cubic indium(III) oxide, defect pair of Ga incorporated on the In sublattice and Ga incorporated on the In sublattice, charge +1, spin 1/2, on the In site with 6 O at a mean 2.18 Å and the In site with 6 O at a mean 2.19 Å, about C1 symmetry, nucleus: In with 6 O at 2.13 to 2.21 Å, 2.19 Å from the atom with the most spin by r²SCAN on HSE06 geometries (remark: the isotropic part lacks core polarization) -> isotropic ¹¹⁵In hyperfine coupling a -118 MHz, axial ¹¹⁵In hyperfine coupling b (A∥ = a + 2b) -3.34 MHz